First-principles data

Crystal; Symmetry; System; Theory; Result
MgTi₂(PO₄)₃; R3̄c; (112̄6) slab, top layer O, then O and 4 O, from the bulk band edges; r²SCAN; ionization potential 4.69 eV
CaSnF6; Fm-3m; Sb on Sn's site; r2SCAN with HSE06 band edges; emission width at 300 K (hole capture at charge 0) 0.97 eV
Sr2CoScAsO3; P4/nmm; -; r²SCAN; volume 15.8 Å³ per atom
BaLaPd₄Sn₂; P6̄m2; (101̄1) slab, top layer Pd, then Sn; r²SCAN; work function 3.93 eV